Simulation summary

With rVV10, we obtain for NbMoS4 (Amm2) (remark: without LO-TO splitting) a highest zone-center phonon frequency of 375 cm-1.

Calculations on Be2PN3 (Cmc21) with PBEsol yield a bulk modulus of 226 GPa.

With PBEsol, we obtain for Sr2Pd2Mn2SiGe3 (C2) a formation energy of -0.53 eV/atom.

With PBEsol, we obtain for Fe2CoPtNi2 (P4mm) (-1.6% (110) biaxial strain) a net magnetic moment of 1.43 μB/atom.

Calculations on B2 MnPd (Pm-3m) (+3.6% shear strain between [110] and [001]) with PBEsol (remark: not the ground state; without LO-TO splitting) yield a highest zone-center phonon frequency of 226 cm-1.

Calculations on Hf2GeN4 (I-42d) with MS-PBEl yield a hole mass (harmonic mean over directions) of 0.784 m_e.

Calculations on CsNO2 (Cm) with HSE06 yield a calculated band gap of 4.53 eV.

With r2SCAN, we obtain for NaBTiO4 (I-4) a lowest optical phonon at the zone centre (negative if imaginary) of 130.1 cm⁻¹.